Computed values

formula, space group, method, remark, total magnetic moment per atom [μB per atom]
Nd2GeBr2, P-3m1, HSE06+D3, 4f moments left out, 0.00
cuprostibite (dicopper antimonide), -, r2SCAN, -, 0.00
ordered AgGaSe0.5S1.5, C2, r2SCAN, -, 0.00
Fe7Ti5O18, P1, r²SCAN+U+rVV10, -, 0.67
α-V4As3, -, r2SCAN, -, 0.00
Mg3Ga2Se6, R3, HSE06, -, 0.00
LaSnBi, Cmcm, r²SCAN+rVV10, -, 0.00
AgCu2TaS4, P-42m, r2SCAN, -, 0.00
Y6Ir2O, P2_1/c, r2SCAN, the magnetic order is undecided, 0.04
MnOs, Pmma, r2SCAN, -, 0.00
Y2TeSe2, Immm, rev-vdW-DF2, -, 0.00
Pr6Ni2N, P21/c, r2SCAN, 4f moments left out, 0.00
MnSc4Se7, Cm, r2SCAN, -, 0.00
Ge2Te3, P-31m, HSE06+D3, -, 0.00
cubic lanthanum aluminate, Pm-3m, r²SCANh, -, 0.00
CuCo5S8, F-43m, revTPSS, the magnetic order is undecided, 0.14